Computed values

## the aqueous oxidation of the Ge-Si bond of GeH(SiH3)2-SiH3 (a cluster model of SiGe) by peracetic acid with HF, 3 further explicit waters, etchant at 1 mol/L, its parts already together, one-step oxidation
ωB97M-V/SMD//B3LYP-D4 results
remark: this method missed its lab check; ωB97M-V's barriers for Ge and SiGe are far above those from measured etch rates
gas-phase electronic contribution to ΔG‡ at 25 °C: 75.4 kJ mol⁻¹
implicit solvation term in ΔG‡ (25 °C): -12.9 kJ mol⁻¹
ZPE correction to the activation free energy at 25 °C: 0.8 kJ mol⁻¹
thermal enthalpy part of the Gibbs energy barrier at 25 °C: -0.8 kJ mol⁻¹
entropic contribution (−TΔS‡) to the Gibbs free energy of activation at 25 °C: 55.9 kJ mol⁻¹

## the aqueous cleavage of the Si-H bond of SiF3-H by NH2O⁻, 3 further explicit waters, etchant at 1 mol/L, associative path
ωB97M-V/SMD//B3LYP-D4 results
remark: this method missed its lab check
gas-phase electronic contribution to ΔG‡ at 25 °C: 83.3 kJ mol⁻¹
implicit solvation term in ΔG‡ (25 °C): -27.5 kJ mol⁻¹
ZPE correction to the activation free energy at 25 °C: -11.6 kJ mol⁻¹
thermal enthalpy part of the Gibbs energy barrier at 25 °C: -3.5 kJ mol⁻¹
entropic contribution (−TΔS‡) to the Gibbs free energy of activation at 25 °C: 9.1 kJ mol⁻¹

## the aqueous cleavage of the Si-N bond of SiF3-N(SiH3)2 (a cluster model of silicon nitride) by H2O2 (keeping its O-O bond), 3 further explicit waters, etchant at 1 mol/L, associative path
ωB97M-V/SMD//B3LYP-D4 results
remark: this method missed its lab check; ωB97M-V's Si-N barriers are far below those from measured etch rates
gas-phase electronic contribution to ΔG‡ at 25 °C: 19.4 kJ mol⁻¹
implicit solvation term in ΔG‡ (25 °C): -30.2 kJ mol⁻¹
ZPE correction to the activation free energy at 25 °C: 7.0 kJ mol⁻¹
thermal enthalpy part of the Gibbs energy barrier at 25 °C: -0.6 kJ mol⁻¹
entropic contribution (−TΔS‡) to the Gibbs free energy of activation at 25 °C: 54.2 kJ mol⁻¹

## rupture of the Si–N linkage upon H2PO4⁻ attack on Si(NHSiH3)(OH)2–NHSiH3 (a molecular model of silicon nitride) in aqueous media, 3 added explicit waters, c(etchant) = 1 mol/L, along the associative path
ωB97M-V/SMD//B3LYP-D4 results
remark: this method missed its lab check; ωB97M-V's Si-N barriers are far below those from measured etch rates
gas-phase electronic contribution to ΔG‡ at 25 °C: -118.6 kJ mol⁻¹
implicit solvation term in ΔG‡ (25 °C): 98.6 kJ mol⁻¹
ZPE correction to the activation free energy at 25 °C: 15.2 kJ mol⁻¹
thermal enthalpy part of the Gibbs energy barrier at 25 °C: -3.6 kJ mol⁻¹
entropic contribution (−TΔS‡) to the Gibbs free energy of activation at 25 °C: 64.3 kJ mol⁻¹

## Si–Ge bond cleavage in Si(OH)F2-GeH3 (a cluster model of SiGe) by HF2⁻ in aqueous solution, 3 added explicit waters, c(etchant) = 1 mol/L, along the associative path
ωB97M-V/SMD//B3LYP-D4 results
remark: this method missed its lab check; ωB97M-V's barriers for Ge and SiGe are far above those from measured etch rates
gas-phase electronic contribution to ΔG‡ at 25 °C: 52.0 kJ mol⁻¹
implicit solvation term in ΔG‡ (25 °C): -7.1 kJ mol⁻¹
ZPE correction to the activation free energy at 25 °C: -4.6 kJ mol⁻¹
thermal enthalpy part of the Gibbs energy barrier at 25 °C: -3.6 kJ mol⁻¹
entropic contribution (−TΔS‡) to the Gibbs free energy of activation at 25 °C: 6.1 kJ mol⁻¹

## Si-C bond rupture in the SiF3-CH2NH2 model cluster by acid hydrolysis with H3O⁺(aq), representing a pristine or plasma-processed low-k film, 3 added explicit waters, c(etchant) = 1 mol/L, along the associative path
ωB97M-V/SMD//B3LYP-D4 results
remark: this method missed its lab check
gas-phase electronic contribution to ΔG‡ at 25 °C: 123.9 kJ mol⁻¹
implicit solvation term in ΔG‡ (25 °C): 2.0 kJ mol⁻¹
ZPE correction to the activation free energy at 25 °C: -6.3 kJ mol⁻¹
thermal enthalpy part of the Gibbs energy barrier at 25 °C: -3.4 kJ mol⁻¹
entropic contribution (−TΔS‡) to the Gibbs free energy of activation at 25 °C: 8.3 kJ mol⁻¹

## the aqueous cleavage of the Al-O bond of Al(OH)2(H2O)-OAl(OH)2(H2O) (a cluster model of Al2O3) by H2O2 (keeping its O-O bond), 3 further explicit waters, etchant at 1 mol/L, a path on which the metal first binds the new group
ωB97M-V/SMD//B3LYP-D4 results
remark: this method missed its lab check; the metal has fewer neighbors than in many solids, so may react far more easily than its film; the metal may hold too few waters; ωB97M-V's barriers on metals are below measured ones; forms with a further bridge, which can be much lower, were left out
gas-phase electronic contribution to ΔG‡ at 25 °C: 36.5 kJ mol⁻¹
implicit solvation term in ΔG‡ (25 °C): 10.4 kJ mol⁻¹
ZPE correction to the activation free energy at 25 °C: -2.6 kJ mol⁻¹
thermal enthalpy part of the Gibbs energy barrier at 25 °C: -4.8 kJ mol⁻¹

## the aqueous oxidation of the Ge-Si bond of Ge(OH)3-SiH3 (a cluster model of SiGe) by H2O2 with HCl, 3 further explicit waters, etchant at 1 mol/L, its parts already together, multistep oxidation
ωB97M-V/SMD//B3LYP-D4 results
remark: this method missed its lab check; ωB97M-V's barriers for Ge and SiGe are far above those from measured etch rates
gas-phase electronic contribution to ΔG‡ at 25 °C: 113.5 kJ mol⁻¹
implicit solvation term in ΔG‡ (25 °C): -15.4 kJ mol⁻¹
ZPE correction to the activation free energy at 25 °C: -7.5 kJ mol⁻¹
thermal enthalpy part of the Gibbs energy barrier at 25 °C: -1.0 kJ mol⁻¹
entropic contribution (−TΔS‡) to the Gibbs free energy of activation at 25 °C: 3.7 kJ mol⁻¹

## the aqueous cleavage of the Si-O bond of SiF3-OSiH3 (a cluster model of SiO2) by F⁻, 3 further explicit waters, etchant at 1 mol/L, associative path
ωB97M-V/SMD//B3LYP-D4 results
remark: this method missed its lab check
gas-phase electronic contribution to ΔG‡ at 25 °C: 116.6 kJ mol⁻¹
implicit solvation term in ΔG‡ (25 °C): -83.3 kJ mol⁻¹
ZPE correction to the activation free energy at 25 °C: -6.6 kJ mol⁻¹
thermal enthalpy part of the Gibbs energy barrier at 25 °C: -9.0 kJ mol⁻¹
entropic contribution (−TΔS‡) to the Gibbs free energy of activation at 25 °C: 22.0 kJ mol⁻¹

## WO2(OH)–OWO2OH + H2O (aqueous W–O cleavage, WO3 cluster model), hydrolytic cleavage in neat water with 4 additional explicit waters
ωB97M-V/SMD//B3LYP-D4 results
remark: this method missed its lab check; the metal has fewer neighbors than in many solids, so may react far more easily than its film; the metal may hold too few waters; ωB97M-V's barriers on metals are below measured ones; forms with a further bridge, which can be much lower, were left out
gas-phase electronic contribution to ΔG‡ at 25 °C: 19.1 kJ mol⁻¹
implicit solvation term in ΔG‡ (25 °C): 31.5 kJ mol⁻¹
ZPE correction to the activation free energy at 25 °C: -6.7 kJ mol⁻¹
thermal enthalpy part of the Gibbs energy barrier at 25 °C: -0.3 kJ mol⁻¹
entropic contribution (−TΔS‡) to the Gibbs free energy of activation at 25 °C: -0.7 kJ mol⁻¹

## HF2⁻-mediated Ta–O bond breaking with NH4⁺ participation in the Ta2O5 model compound TaO(OH)2-OTaO(OH)2 in water, 3 additional explicit water molecules, 1 M preassociated etchant, incoming ligand binds to the metal first
ωB97M-V/SMD//B3LYP-D4 results
remark: this method missed its lab check; rough, as its top isn't a saddle; the metal has fewer neighbors than in many solids, so may react far more easily than its film; the metal may hold too few waters; ωB97M-V's barriers on metals are below measured ones; forms with a further bridge, which can be much lower, were left out
gas-phase electronic contribution to ΔG‡ at 25 °C: 54.1 kJ mol⁻¹
implicit solvation term in ΔG‡ (25 °C): 16.1 kJ mol⁻¹
ZPE correction to the activation free energy at 25 °C: -3.6 kJ mol⁻¹
thermal enthalpy part of the Gibbs energy barrier at 25 °C: 0.5 kJ mol⁻¹
entropic contribution (−TΔS‡) to the Gibbs free energy of activation at 25 °C: -3.8 kJ mol⁻¹

## the aqueous cleavage of the Si-O bond of Si(OH)2F-OSi(OH)3 (a cluster model of SiO2) by HF, no further explicit waters, etchant at 1 mol/L, associative path
ωB97M-V/SMD//B3LYP-D4 results
remark: this method missed its lab check
gas-phase electronic contribution to ΔG‡ at 25 °C: 49.6 kJ mol⁻¹
implicit solvation term in ΔG‡ (25 °C): 5.4 kJ mol⁻¹
ZPE correction to the activation free energy at 25 °C: 5.2 kJ mol⁻¹
thermal enthalpy part of the Gibbs energy barrier at 25 °C: -5.5 kJ mol⁻¹
entropic contribution (−TΔS‡) to the Gibbs free energy of activation at 25 °C: 40.5 kJ mol⁻¹